Calculated properties

- CdSe2Sn2Te (space group P3m1): rev-vdW-DF2 ΔHf -0.43 eV atom⁻¹